DFT results

| Formula | Space group | Functional | Average volume per atom [A^3/atom] |
|---|---|---|---|
| Rb2GdTmO4 | P-3m1 | r2SCAN meta-GGA | 17 |